First-principles data

α-cristobalite SiO2(101) surface with 4.9 single silanol groups per nm², C atom (bonded to H, N and 2 C; one of 4 alike) of intact adsorbed bis(N,N'-diisopropylacetamidinato)magnesium, surface coverage 0.61 nm⁻² / r²SCAN ΔSCF on r²SCAN+rVV10 geometries (remark: not checked against measurements; at best metastable, as a reacted form is lower) / core-level C 1s binding-energy shift (relative to C bonded to H, N and 2 C in gaseous Mg(iPr-amd)2): 0.06 eV / initial-state part of the C 1s shift (relative to C bonded to H, N and 2 C in gaseous Mg(iPr-amd)2): 0.61 eV / final-state (screening) part of the C 1s shift (relative to C bonded to H, N and 2 C in gaseous Mg(iPr-amd)2): -0.55 eV
hydroxylated α-Al2O3(1-102) surface with 4.1 terminal and 4.1 bridging OH groups per nm², C atom (bonded to H and 2 C) of intact adsorbed acetylacetone (enol), surface coverage 0.82 nm⁻² / r²SCAN ΔSCF on r²SCAN+rVV10 geometries (remark: not checked against measurements; at best metastable, as a reacted form is lower) / ΔE_B(C 1s) relative to gas-phase acacH (C bonded to H and 2 C): -0.30 eV / initial-state part of the C 1s shift (relative to C bonded to H and 2 C in gaseous Hacac): 0.64 eV / final-state (screening) part of the C 1s shift (relative to C bonded to H and 2 C in gaseous Hacac): -0.94 eV
hydroxylated m-HfO2(-111) with 2.3 terminal OH, 2.3 bridging OH and 2.3 H2O per nm², C atom (in C2H6Al; bonded to 3 H and Al; C-Al 1.98 Å) of the adsorbed product of the step O-H* + AlMe3 → O-AlMe2* + CH4, surface coverage 0.76 nm⁻² / PBEsol ΔSCF on r²SCAN+rVV10 geometries (remark: not checked against measurements; the product may have lower forms) / ΔBE(C 1s) vs. C bonded to 3 H and Al in AlMe3(g): -1.31 eV
pristine cobalt (0001) substrate, C atom (in C5MoO5; bonded to O and Mo, and to 3 Co of the surface) of the adsorbed product of the step Mo(CO)6 → Mo(CO)5* + CO*, surface coverage 1.19 nm⁻² / PBEsol ΔSCF on r²SCAN+rVV10 geometries (remark: not checked against measurements; the product may have lower forms) / C 1s core-level shift (work function of the adsorbate-free surface added) with respect to C bound to O and Mo in gaseous molybdenum hexacarbonyl: -2.88 eV
hydroxylated wurtzite ZnO(0001) (5.6 bridging OH/nm²), C atom (in C5H14NOSn; bonded to H, 2 C and Sn) of the adsorbed product of the step O-Sn(iPr)(NMe2)2* + H2O → O-Sn(iPr)(NMe2)(OH)* + HNMe2 (earlier: Sn(iPr)(NMe2)3 binds at O-H and loses NMe2 as HNMe2), surface coverage 0.92 nm⁻² / r²SCAN ΔSCF on r²SCAN+rVV10 geometries (remark: not checked against measurements; the slab has an unscreened polarization field; the product may have lower forms) / core-level C 1s binding-energy shift (relative to C bonded to H, 2 C and Sn in gaseous Sn(iPr)(NMe2)3): -2.23 eV / initial-state part of the C 1s shift (relative to C bonded to H, 2 C and Sn in gaseous Sn(iPr)(NMe2)3): -1.32 eV / final-state (screening) part of the C 1s shift (relative to C bonded to H, 2 C and Sn in gaseous Sn(iPr)(NMe2)3): -0.91 eV
hydroxylated m-ZrO2(-111) slab with 4.5 bridge-bonded OH per nm² of surface, C atom (bonded to 3 H and Hf) of intact adsorbed Hf(MeCp)2Me(OMe), surface coverage 0.75 nm⁻² / PBEsol ΔSCF on r²SCAN+rVV10 geometries (remark: not checked against measurements) / core-level C 1s binding-energy shift (relative to C bonded to 3 H and Hf in gaseous Hf(MeCp)2Me(OMe)): -0.57 eV
SiO2 on a 4H-SiC(1-100) substrate, C atom (bonded to 1 O at 1.44 Å and 3 Si at 1.90 to 1.93 Å; 2.5 Å from the defect's centre; 0.1 Å into the 4H-SiC from the interface) at interstitial H (charge +1; 2.1 Å into the 4H-SiC from the interface) in a stack / r²SCAN ΔSCF on HSE06 geometries (remark: atoms' shifts narrowly missed their lab check; one small model of the interface) / C 1s binding energy shift with respect to the average in the interior of defect-free 4H-SiC: 2.65 eV
pristine molybdenum (110) substrate, C atom (bonded to 3 H and Si; one of 4 alike) of intact adsorbed SiMe3(NHSiMe3), surface coverage 0.89 nm⁻² / RPBE ΔSCF on r²SCAN+rVV10 geometries (remark: not checked against measurements; the hole is probably overscreened in this small cell; a charge-transfer final state, so the main line may lie higher) / core-level C 1s binding-energy shift (relative to C bonded to 3 H and Si in gaseous SiMe3(NHSiMe3), a mean over 4 such atoms, after adding the adsorbate-free surface's work function): -0.02 eV
bare θ-TaN(0001), ending in Ta, C atom (in C2H5O; bonded to 2 H, O and C) of reacted EtOH (split into C2H5O (on Ta) and H (on Ta)), surface coverage 1.12 nm⁻² / RPBE ΔSCF on r²SCAN+rVV10 geometries (remark: not checked against measurements; the surface is metastable, as it has a lower form; other products may be lower) / core-level C 1s binding-energy shift (relative to C bonded to 2 H, O and C in gaseous EtOH, after adding the adsorbate-free surface's work function): -0.86 eV
AlN(10-10) with 1 ML of NH2 on Al and 1 ML of H on N (1 ML = one per top-layer atom of that element), C atom (in C5H5Mg; bonded to H and 2 C; one of 2 alike) of the adsorbed product of the step N-H* + MgCp2 → N-Mg(C5H5)* + CpH, surface coverage 1.08 nm⁻² / PBEsol ΔSCF on r²SCAN+rVV10 geometries (remark: not checked against measurements; the product may have lower forms) / C 1s binding energy shift relative to C bonded to H, 2 C and Mg in gas-phase MgCp2: -1.71 eV